[r2SCAN meta-GGA] CsAg2HgF8 (P-1): magnetization = 0.055 T, Fermi-level spin polarization = 100 %
[r²SCAN+rVV10] monoclinic Ba12CuAu5 (No. 12): magnetization = 0.012 T, Fermi-level spin polarization = 2 %
[r2SCAN meta-GGA] rhombohedral La2ZnIrO6 (No. 148): magnetization = 0.093 T
[r2SCAN meta-GGA] monoclinic Li2ScPuS4 (No. 10): magnetization = 0.37 T